Simulation summary

Q: What does DFT-PBEsol give for the band of the O-H stretch of hydrogen-bonded OH bonded to Si (the lower in wavenumber of 2 such; one mode per cell) at the reacting site before the step Zr-O-H* + HfCl4 → Zr-O-HfCl3* + HCl (earlier: ZrCl4 binds at O-H and loses Cl as HCl, then H2O replaces the grafted group's Cl with OH, releasing HCl (three times)) on low-cristobalite SiO2(101) (single-silanol coverage: 4.9 nm⁻²) (1.6 nm² cell)?
A: The average length of the stretching bonds is 1.006 Å.